Calculated properties

We ran HSE06 hybrid DFT on a boron-on-nitrogen antisite complexed with a nitrogen vacancy defect in h-BN (remark: B_N–v_N(-1) has rearranged away from the named sites; B_N–v_N(-2) has rearranged away from the named sites) and found that its transition level above valence band (-1/-2) is 5.13 eV and its transition level below conduction band (-1/-2) is 0.42 eV.